First-principles data

CaSnSe2 (P4/mmm) by DFT (r2SCAN) (remark: doubtful) => ΔH_mix relative to SnSe (Fm-3m) and CaSe (Fm-3m) -2.732 meV per atom